Simulation summary

Compound; Space group; System; Functional; Result
VHfS4; No. 164; +2% biaxial strain in the (0001) plane, other dimensions held; PBE; "mean density of states in a window of roughly ±0.4 eV centred on E_F 0.418 states/eV per atom; spin polarization near the Fermi level 82.39 %; largest local magnetic moment (spin contribution) 1.443 μ_B"
TaVNbCN2; Amm2; +1.5% biaxial strain in the (010) plane; SCAN; mean density of states in a window of roughly ±0.4 eV centred on E_F 0.281 states/eV per atom